When the neutral complex [Mn(HO2)2(H2O2)(OH)(H2O)2] in water (octahedral, quintet, ligand bound by 2 O and 1 OH, protonated at O ×3 and coordinated O; ligand, in any protonation state: peroxide) is calculated with B3LYP-D4/C-PCM with 12 explicit outer waters, the average Mn–O(ligand) bond length is 1.911 Å, the mean bond length from Mn to the ligand's OH is 2.520 Å, the mean Mn–O(hydroxo) distance is 1.917 Å, the mean manganese–oxygen distance for inner-sphere water ligands is 2.126 Å, the hydrogen-bond number NHB (donor: solute, acceptor: outer waters) is 7 and the count of accepted hydrogen bonds from outer-sphere water is 8.
We ran optB88-vdW//r2SCAN+rVV10 on bis(ethylcyclopentadienyl)ruthenium adsorbed on a full inhibitor layer of C6H6 (bound by C6H6 → C6H6*; 2.5 per nm²), less one molecule per cell, on bare Ru(0001) (1.57 nm² cell) (remark: not checked against measurements) and found that its ΔE_ads for the molecularly adsorbed state (negative = stable) is -1.02 eV.
When one H2 molecule on free-standing monolayer h-BN with a triangular nine-atom hole (six B and three N) whose 9 rim atoms each carry one H (in its physisorption well) is calculated with r2SCAN+rVV10, the calculated electronic bandgap at the Gamma point (periodic sheet, 96 atoms) is 4.93 eV.
We ran PBEsol ΔSCF on r2SCAN+rVV10 geometries on an O atom (bonded to C; one of 3 alike) of intact adsorbed Mo(CO)6 on clean W(110) (coverage 0.88 × 10¹⁴ cm⁻²) (remark: its lab check passed, but had no case like this; at best metastable, as a reacted form is lower; a charge-transfer final state, so the main line may lie higher) and found that its binding energy of the O 1s photoemission line (zero at the Fermi level, calibrated using one measured line) is 532.82 eV.
We ran ωB97M-V//ωB97X-D3(BJ) on the gas-phase unimolecular decomposition of the TiCl(NH2)3 cation to the TiCl(NH2)2 cation and neutral NH2 (remark: not checked against measurements) and found that its dissociation energy at 0 K is 2.09 eV.
When the reaction SbClBr2(g) + e⁻ → SbBr2(g) + Cl⁻(g) is calculated with PBE0-D3(BJ)//ωB97X-D3(BJ) (remark: not checked against measurements), the thermochemical threshold at 0 K is -0.23 eV.
We ran DFT-PBEsol on charge-compensated B-doped HfO2, space group Pbcn (No. 60), 6.25% cation-site doping, 1.56% of O sites vacant (fully relaxed, single Hf30B2O63 SQS) (remark: not checked against measurements) and found that its E − E_Pca2_1 is 99.6 meV per formula unit.
When AlEt2Cl adsorbed on α-cristobalite SiO2(101) with 4.9 single silanols per nm² (intact molecule, surface coverage 0.61 nm^-2) is calculated with r2SCAN+rVV10, the net charge of the adsorbed species by Bader partitioning is 0.07 e and the vacuum energy level shift on adsorption is 0.22 eV.
When gaseous Ru(NMe2)2 (name: bis(dimethylamido)ruthenium) is calculated with PBE0-D3(BJ)//ωB97X-D3(BJ) (remark: not checked against measurements; a ground state's spin is unsure), the EA_ad is 0.81 eV and the anion vertical detachment energy is 1.01 eV.
When the reaction cyclo[CCH2CH2CHCHCH2CHCH]* + O* → cyclo[CCCH2CH2CHCHCH2CH]* + OH* on Rh(211) is calculated with RPBE//rev-vdW-DF2 (remark: not checked against measurements), the reaction energy E_rxn, non-interacting separate adsorbates is -0.08 eV.
When dissociation of adsorbed SiCl3F into SiCl3* and F* on Si-terminated NbSi2(10-12) is calculated with RPBE//rev-vdW-DF2 (remark: the saddle is mainly another motion than the bond's breaking; the reactant is unbound in this method, so this means little), the Ea from the adsorbed reactant is 0.86 eV.
We ran B3LYP-D4/C-PCM on the first transition state in the aqueous cleavage of the Si-N bond of Si(NHSiH3)2(OH)-NHSiH3 (a cluster model of silicon nitride) by HF2⁻ with NH4⁺ (3 further explicit waters, etchant at 1 mol/L, its parts already together, associative path; at this point: Si-F forms) and found that its interatomic distance r(Si-N) for the bond to the departing group is 1.841 Å, its abs(ν_imag) is 138 cm-1, its forming Si–F bond distance is 2.243 Å and its angle between the incoming and leaving groups at the reaction center is 77 degrees.
We ran ωB97M-V//ωB97X-D3(BJ) on ion-pair dissociation of gaseous BiS into Bi⁺ and S⁻ by electron impact (remark: not checked against measurements; an atom's spin-orbit lowering may be too small) and found that its thermochemical threshold at 0 K is 8.39 eV.
When an unsupported 8-cation-layer (011) slab cleaved from ferroelectric o-HfO2 (Pca21) ([001] polar axis, oxygen replaced with nitrogen on the positive face and with fluorine on the negative, 1 per face per 37 Å² cell) is calculated with r2SCAN+rVV10 (remark: not checked against measurements; the k-mesh can miss a band edge), the ionisation potential at the positive polar surface is 5.90 eV, the ionization potential (IP) of the negative polar face is 6.08 eV, the electron affinity χ of the positively poled surface is 1.84 eV, the Eea (negatively polarised face) is 2.02 eV and the calculated energy gap (counting any surface states) is 4.06 eV.
When the (9 -1 1) surface of titanium nitride in Fm-3m (off-axis (100), non-reconstructed, step termination of lowest PBEsol energy at midpoint μ, min. coordination 3 at N, nitrogen surplus of 0.5 atoms/period after accounting for bulk and terraces) is calculated with LDA on rescaled PBEsol geometries (remark: not checked against measurements), the work function is 3.85 eV.
When cleavage of the MoHCl4–H bond in gas-phase MoH2Cl4 is calculated with PBE0-D3(BJ)//ωB97X-D3(BJ) (remark: not checked against measurements; the neutral has a lower form), the ΔE_diss(0 K) is 1.41 eV.